transition-state theory on optB88-vdW//r²SCAN+rVV10 (no better than guessing on published processes) run on bare Mo(110) vs. a-SiO2 (4.1 OH/nm²), initial uptake of bis(cyclopentadienyl)dihydridomolybdenum after the inhibitor acetylacetone (enol) (100 Pa; a layer with a one-molecule gap in each cell wherever it stays), precursor at 10 Pa (remark: r2SCAN+rVV10 missed its lab check on sticking probabilities; first steps on ideal surfaces, not a film's selectivity; one patch of a glass that a learned potential made; the slab has a lower form; this approach missed its lab check on selectivity; uptake on Mo(110) may be too high; uptake on SiO2 may be too high) finished: decadic logarithm of the uptake rate ratio r(Mo(110))/r(SiO2) at 350 °C = -10.8